[DFT-LDA] Y₅P₄S (I4/m), (110) face, t_film = 12.5 Å: workfunction = 3.69 eV
[r2SCAN meta-GGA] Zr₃Ta₂C₅, film, in (100) orientation,, approx. thickness: 14 Å, orientation: {211} (parent cubic basis): workfunction = 4.59 eV
[DFT-LDA] aluminum, film, in (0001) orientation,, ~14 Å thick: workfunction = 4.21 eV
[DFT (PBEsol)] Cu₃AsTe₄ (Pmn2₁), (110) face, t_film = 10.9 Å: workfunction = 5.10 eV
[r2SCAN meta-GGA] Hf₂MnRh (Fm3̄m), (110) face, t_film = 9.0 Å (remark: doubtful): workfunction = 4.16 eV
[HSE03] IrRh₄Al₅ (P4/mmm), (110) face, t_film = 8.4 Å: workfunction = 4.90 eV
[DFT (PBEsol)] HfFePtAl (F-43m), (110) surface, 8.7 Å film: workfunction = 4.42 eV
[r2SCAN meta-GGA] Ti₄MoCo₃ (P4/mmm), (110) face, t_film = 4.3 Å: workfunction = 4.26 eV